When W11OsAl8O48 [P1, #1] is calculated with r²SCAN, the heat of formation is -2.50 eV per atom. When CdPm31N31S [Cm, #8] is calculated with HSEsol, the heat of formation is -1.56 eV per atom. When Ta2CaN2 [R-3m, #166] is calculated with r²SCAN, the heat of formation is -1.23 eV per atom. When Be24Zn7GeTe32 [P-43m, #215] is calculated with r2SCANh, the heat of formation is -0.47 eV per atom.